ordered Mg0.5Zn0.5Se (R-3m, no. 166) / hybrid DFT (HSE06) (remark: without LO-TO splitting) / highest-frequency Γ mode without LO–TO splitting 274 cm⁻¹
V2GaC (P63/mmc), +3.6% uniaxial strain along [11-20], other dimensions held / DFT (r2SCAN) (remark: without LO-TO splitting) / highest-frequency Γ mode without LO–TO splitting 693 cm⁻¹
Au2CuIn (I4/mmm, no. 139) / DFT (r2SCAN) (remark: without LO-TO splitting) / highest-frequency Γ mode without LO–TO splitting 156 cm⁻¹
ordered In0.25Ga0.5Al0.25As (P3m1, no. 156) / DFT (LDA) (remark: without LO-TO splitting) / highest-frequency Γ mode without LO–TO splitting 369 cm⁻¹
SrPbO3 (R-3, no. 148) / SevenNet-0 (machine-learned potential) (remark: without LO-TO splitting) / highest-frequency Γ mode without LO–TO splitting 508 cm⁻¹
rhombohedral silver fulminate (AgNCO), pressurized to 12 GPa / DFT-PBEsol (remark: without LO-TO splitting) / highest-frequency Γ mode without LO–TO splitting 2203 cm⁻¹
Rb2VI3F (Immm), on the lattice of K2VI3F / DFT-PBEsol (remark: without LO-TO splitting) / highest-frequency Γ mode without LO–TO splitting 341 cm⁻¹
CdHg4Se4Te (Imm2) / Stillinger-Weber (force field) (remark: without LO-TO splitting) / highest-frequency Γ mode without LO–TO splitting 236 cm⁻¹
Ta2Cu (P21/m, no. 11) / hybrid DFT (HSE06) (remark: without LO-TO splitting) / highest-frequency Γ mode without LO–TO splitting 208 cm⁻¹
YInAl2N4 (I-4, no. 82), +3% equibiaxial strain in (001) / PET-OMAD-S+D3(BJ) (machine-learned potential) (remark: without LO-TO splitting) / highest-frequency Γ mode without LO–TO splitting 679 cm⁻¹
orthorhombic ZnSiN2 (Pna21, no. 33) / DFT (r2SCAN) (remark: without LO-TO splitting) / highest-frequency Γ mode without LO–TO splitting 946 cm⁻¹
AlB4N3P2 (R3m, no. 160), -2% equibiaxial strain in (0001) / DFT (r2SCAN) (remark: without LO-TO splitting) / highest-frequency Γ mode without LO–TO splitting 1117 cm⁻¹